Computed values

ZrNi3Zn2 intermetallic (P-3m1, no. 164) | r²SCAN | electronic density of states near the Fermi level (within about 0.4 eV): 0.618 states/eV per atom